DFT results

We ran DFT (r2SCAN) on ScInS3 (Fddd) and found that its density is 3.83 g/cm³, its energy above competing phases is 56 meV/atom and its cohesive energy is 4.48 eV/atom.